First-principles data

reduced-density amorphous InGaZnO4 (ρ = 4.75 g cm⁻³), O atom (neighbours Zn at 1.92 Å (which has 4 O), In at 2.04 Å (4 O), In at 2.11 Å (5 O); 3.0 Å from the defect) at an O vacancy (charge 0; the missing O was bonded to 2 In and 1 Ga; nearest metals Ga at 1.6 Å, In at 1.8 Å, In at 2.4 Å, Ga at 3.4 Å and In at 3.6 Å); r2SCAN meta-GGA (remark: such values missed their lab check; a learned potential made the glass); ¹⁷O quadrupole coupling constant (C_Q) 4.99 MHz; asymmetry ηQ of the quadrupole coupling tensor 0.53
amorphous mixed oxide of indium, gallium and zinc in the atomic proportions 4:1:1, O atom (bonded to 2 In and 1 Zn at 1.94 to 2.07 Å), defect-free, quenched sample 1; r²SCAN with semicore states (remark: such values missed their lab check; a learned potential made the glass); ¹⁷O quadrupole coupling constant (C_Q) 1.75 MHz
amorphous InZnO_x (In/Zn = 1/5), O atom (bonded to 1 In and 3 Zn; 3.65 Å from the defect) at interstitial H (charge +1; as a hydroxyl; nearest metals Zn at 2.4 Å, Zn at 2.5 Å, Zn at 2.5 Å, Zn at 2.6 Å and Zn at 2.7 Å); LAK on r²SCAN geometries (remark: such values missed their lab check; a learned potential made the glass; includes a lasting rearrangement of the glass); ¹⁷O quadrupole coupling constant (C_Q) -2.53 MHz
amorphous In-Ga-Zn oxide (In:Ga:Zn = 1:2:1), O atom (neighbours Ga at 1.83 Å (which has 4 O), Ga at 1.85 Å (4 O), Zn at 1.99 Å (4 O); 3.11 Å from the defect) at an O vacancy (charge +2; the missing O was bonded to 3 Ga; nearest metals Ga at 2.5 Å, Ga at 2.6 Å, Ga at 2.8 Å, Zn at 3.5 Å and Ga at 3.6 Å); HSE06 on r²SCAN geometries (remark: such values missed their lab check; a learned potential made the glass; includes a lasting rearrangement of the glass); ¹⁷O quadrupole coupling constant (C_Q) 5.53 MHz; asymmetry ηQ of the quadrupole coupling tensor 0.34
amorphous mixed oxide of indium, gallium and zinc in the atomic proportions 5:1:6, O atom (bonded to 1 In, 1 Ga and 1 Zn; 3.03 Å from the defect) at interstitial H (charge +1; as a hydroxyl; nearest metals Zn at 2.4 Å, Zn at 2.4 Å, In at 2.5 Å, Zn at 2.8 Å and In at 2.9 Å); r2SCAN meta-GGA (remark: such values missed their lab check; a learned potential made the glass); ¹⁷O quadrupole coupling constant (C_Q) 4.93 MHz; asymmetry ηQ of the quadrupole coupling tensor 0.78
amorphous mixed oxide of indium, gallium and zinc in the atomic proportions 1:3:6, O atom (bonded to 1 In, 1 Ga and 1 Zn; 3.46 Å from the defect) at an O vacancy (charge +2; the missing O was bonded to 1 In, 2 Ga and 1 Zn; nearest metals Zn at 2.3 Å, In at 2.6 Å, Ga at 2.8 Å, Ga at 2.9 Å and Ga at 3.1 Å); LAK on r²SCAN geometries (remark: such values missed their lab check; a learned potential made the glass); ¹⁷O quadrupole coupling constant (C_Q) 6.26 MHz
amorphous mixed oxide of indium, gallium and zinc in the atomic proportions 3:1:1, O atom (bonded to 2 In and 2 Zn; 3.73 Å from the defect) at interstitial H (charge -1; as a hydroxyl; nearest metals In at 2.7 Å, In at 2.8 Å, In at 2.9 Å, Ga at 2.9 Å and Zn at 3.1 Å); HSE06 on r²SCAN geometries (remark: such values missed their lab check; a learned potential made the glass; it may ionize in a larger cell; metals trap two of the electrons, and in HSE06 such forms are almost never as stable as charge +1; includes a lasting rearrangement of the glass); ¹⁷O quadrupole coupling constant (C_Q) 3.04 MHz
amorphous InGaO_x (In/Ga = 1/1), O atom (bonded to 4 In; 3.79 Å from the defect) at interstitial H (charge +1; as a hydroxyl; nearest metals Ga at 2.5 Å, Ga at 2.7 Å, In at 2.7 Å, In at 2.7 Å and Ga at 2.8 Å); r2SCAN meta-GGA (remark: such values missed their lab check; a learned potential made the glass; the sign means little, as η is near 1); ¹⁷O quadrupole coupling constant (C_Q) 2.60 MHz; asymmetry ηQ of the quadrupole coupling tensor 0.92
amorphous InGaO_x (In/Ga = 2/1), O atom (bonded to 4 In at 2.08 to 2.40 Å), defect-free, quenched sample 2; LAK on r²SCAN geometries (remark: such values missed their lab check; a learned potential made the glass); ¹⁷O quadrupole coupling constant (C_Q) 2.19 MHz
amorphous mixed oxide of indium, gallium and zinc in the atomic proportions 5:1:3, O atom (neighbours Zn at 2.11 Å (which has 4 O), In at 2.12 Å (5 O), Zn at 2.20 Å (5 O), In at 2.32 Å (5 O); 2.54 Å from the defect) at an O vacancy (charge +2; the missing O was bonded to 3 In; nearest metals In at 2.3 Å, In at 2.6 Å, In at 2.6 Å, Zn at 2.9 Å and In at 2.9 Å); r2SCAN meta-GGA (remark: such values missed their lab check; a learned potential made the glass); ¹⁷O quadrupole coupling constant (C_Q) -1.75 MHz; asymmetry ηQ of the quadrupole coupling tensor 0.15
amorphous GaZnO_x (Ga/Zn = 1/5), O atom (bonded to 1 Ga and 3 Zn; 2.95 Å from the defect) at an O vacancy (charge 0; the missing O was bonded to 2 Ga and 1 Zn; nearest metals Ga at 1.4 Å, Ga at 1.6 Å, Zn at 1.7 Å, Zn at 3.3 Å and Zn at 3.4 Å); HSE06 on r²SCAN geometries (remark: such values missed their lab check; a learned potential made the glass); ¹⁷O quadrupole coupling constant (C_Q) -3.27 MHz
In2O3 in the amorphous state, O atom (bonded to 3 In at 2.05 to 2.08 Å), defect-free, quenched sample 2; HSE06 on r²SCAN geometries (remark: such values missed their lab check; a learned potential made the glass); ¹⁷O quadrupole coupling constant (C_Q) 5.15 MHz
amorphous mixed oxide of indium, gallium and zinc in the atomic proportions 3:1:2, O atom (bonded to 3 In; 3.24 Å from the defect) at interstitial H (charge +1; as a hydroxyl; nearest metals In at 2.4 Å, In at 2.6 Å, In at 2.8 Å, In at 2.9 Å and In at 3.4 Å); r2SCAN meta-GGA (remark: such values missed their lab check; a learned potential made the glass); ¹⁷O quadrupole coupling constant (C_Q) 4.89 MHz; asymmetry ηQ of the quadrupole coupling tensor 0.46
amorphous mixed oxide of indium, gallium and zinc in the atomic proportions 2:1:1, O atom (bonded to 2 In and 1 Ga; 2.91 Å from the defect) at an O vacancy (charge 0; the missing O was bonded to 1 In, 1 Ga and 1 Zn; nearest metals Ga at 1.5 Å, In at 1.9 Å, Zn at 2.5 Å, Ga at 3.4 Å and Zn at 3.5 Å); HSE06 on r²SCAN geometries (remark: such values missed their lab check; a learned potential made the glass); ¹⁷O quadrupole coupling constant (C_Q) 3.45 MHz
amorphous mixed oxide of indium, gallium and zinc in the atomic proportions 2:2:1, O atom (bonded to 1 In, 1 Ga and 1 Zn; 3.18 Å from the defect) at interstitial H (charge +1; as a hydroxyl; nearest metals Ga at 2.5 Å, Zn at 2.6 Å, In at 2.8 Å, In at 2.8 Å and In at 3.0 Å); r2SCAN meta-GGA (remark: such values missed their lab check; a learned potential made the glass); ¹⁷O quadrupole coupling constant (C_Q) 4.54 MHz; asymmetry ηQ of the quadrupole coupling tensor 0.24
amorphous In-Ga-Zn oxide (In:Ga:Zn = 1:1:4), O atom (bonded to 2 In, 1 Ga and 1 Zn; 2.88 Å from the defect) at interstitial H (charge -1; as H on metal; nearest metals Zn at 1.7 Å, In at 1.9 Å, Zn at 2.5 Å, In at 2.9 Å and Zn at 3.2 Å); r2SCAN meta-GGA (remark: such values missed their lab check; a learned potential made the glass; usually not the lowest form at this charge); ¹⁷O quadrupole coupling constant (C_Q) -2.59 MHz; asymmetry ηQ of the quadrupole coupling tensor 0.34